an N vacancy near the interface of Si3N4 on the polar faces of Al0.25Ga0.75N, 5.9 Å into the Al0.25Ga0.75N from interface 2, the N face, (000-1), of Al0.25Ga0.75N against Si3N4, at a site bonded to 2 Al + 2 Ga by HSE06 (remark: one site in one model; this method missed its lab check) => transition level above valence band of Al0.25Ga0.75N (+1/0) 3.38 eV, transition level below conduction band of Al0.25Ga0.75N (+1/0) 0.34 eV, transition level above valence band of amorphous Si3N4 (+1/0) 2.99 eV, transition level below conduction band of amorphous Si3N4 (+1/0) 1.46 eV, transition level above valence band of Al0.25Ga0.75N (0/-1) 3.58 eV, transition level below conduction band of Al0.25Ga0.75N (0/-1) 0.14 eV